Simulation summary

Pt2B (space group P6_3/mmc) was studied in r2SCAN, where its calculated band gap equals 0.00 eV.
Within HSE06, ordered Cu2Sn0.5Ge0.5STe2 (space group Pmm2) (m/n superlattice, m = 1, n = 1) is found to have a calculated band gap of 0.00 eV.
LuScH2Br4 (space group P-3m1) (m/n superlattice, m = 2, n = 2) was studied in HSEsol, where its calculated band gap equals 3.60 eV.
Within HSE06, a sheet of CrSCl (two layers, parallel, Cl over Cl) is found to have a calculated band gap of 2.37 eV.
Within DD-RSH-CAM, ordered ZnS0.5Se0.25Te0.25 (space group I-4) is found to have a calculated band gap of 2.81 eV.
Within LDA, a sheet of TaSe2 (two layers, parallel, Se over Ta) is found to have a calculated band gap of 0.00 eV.
ordered Sc0.25Ga0.25In0.25Al0.25N (space group P1) (m/n superlattice, m = 2, n = 2) was studied in PBEsol (remark: doubtful: the cells may differ in a second way, such as a distortion that only some of them made, so their differences needn't come from the stated change), where its calculated band gap equals 2.04 eV.
Within PBEsol+D3(BJ), ordered KSn0.5Ge0.5As0.5Sb0.25P0.25 (space group Cm) (m/n superlattice, m = 1, n = 1) (remark: doubtful: the gap is so narrow that the bands may be crossed or inverted) is found to have a calculated band gap of 0.13 eV.
Within HSE06, Ag2Au (space group P-3m1) is found to have a calculated band gap of 0.00 eV.
ZnGa2Se2S2 (space group P-42m) (m/n superlattice, m = 2, n = 2) was studied in HLE17, where its calculated band gap equals 1.89 eV.
TiPtSi2 (space group Cmcm) was studied in vdW-DF2, where its calculated band gap equals 0.00 eV.
Within r2SCAN, ordered RbIn0.5Ga0.5AsH (space group P3m1) (m/n superlattice, m = 3, n = 3) is found to have a calculated band gap of 0.55 eV.
Within AM05, Mo2AlN (space group P-6m2) is found to have a calculated band gap of 0.00 eV.
LuScNi2Al4 (space group Amm2) (m/n superlattice, m = 1, n = 1) was studied in r2SCAN, where its calculated band gap equals 0.00 eV.
Within PBE0, CaMgPb2P4 (space group I-4) (m/n superlattice, m = 1, n = 1) is found to have a calculated band gap of 1.74 eV.
Within r2SCAN, YPt2B2C (space group I4/mmm) is found to have a calculated band gap of 0.00 eV. When YPt2B2C (I4/mmm) is measured, the band gap is 0 eV (LuNi2B2C type, a metal, no gap).
Within r2SCAN, Ba2ZnHgO4 (space group P2/m) (1 + 1 superlattice) is found to have a calculated band gap of 2.79 eV.
Within optPBE-vdW, W3Pb (space group Pm-3n) is found to have a calculated band gap of 0.00 eV.
Within HSE06, FeRuP2 (space group Imm2) (remark: doubtful: it relaxed to a cell whose proportions differ from the given one's by over 8%) is found to have a calculated band gap of 0.00 eV.
Within M08-HX, Rb2AgP (space group Cmcm) is found to have a calculated band gap of 3.27 eV.
Within LDA, BaPtInGe2 (space group I4mm) is found to have a calculated band gap of 0.00 eV.
Within HSE06, Sr6SeTeS4 (space group C2) is found to have a calculated band gap of 3.01 eV.
Within HSE06, ordered HgSn0.5Ge0.5P2 (space group I-4) is found to have a calculated band gap of 0.62 eV.
SrCu2O2 (space group I4_1/amd) was studied in PBEsol, where its calculated band gap equals 1.70 eV. Experiment gives it a band gap of 3.3 eV (tetragonal, direct).
ordered Cs0.5Rb1.5PtBiSb (space group Cm) (m/n superlattice, m = 2, n = 2) was studied in r2SCAN, where its calculated band gap equals 0.67 eV.
Within AM05, ordered YSi1.5Ge1.5 (space group C2/m) (m/n superlattice, m = 2, n = 2) is found to have a calculated band gap of 0.00 eV.
Within r²SCAN50, BaHOBr (space group P6_3mc) is found to have a calculated band gap of 8.50 eV.
Within HSE06, Zr3Ta3AlIr (space group R32) (m/n superlattice, m = 2, n = 2) is found to have a calculated band gap of 0.00 eV.
WRh2Ni (space group Amm2) was studied in HSE06, where its calculated band gap equals 0.00 eV.
A sheet of CdBr2 (double layer, interlayer rotation 180°, Br at the Cd top site) was studied in HSE06@PBE, where its calculated band gap equals 4.18 eV.
SrLaCo (space group Cmcm) was studied in r²SCAN+rVV10, where its calculated band gap equals 0.00 eV.
Within HSE12, LaDyCo4B2C2 (space group Amm2) (m/n superlattice, m = 1, n = 1) (remark: not the ground state) is found to have a calculated band gap of 0.00 eV.